r2SCAN+D3(BJ) gives AuGaO2 (space group P4/mmm) an average Fermi velocity of 1.906 10⁵ m/s.

PBEsol predicts that InSn (space group P63/mmc) (+1% biaxial strain in the (11-20) plane) (remark: doubtful) has an average Fermi velocity of 10.96 10⁵ m/s.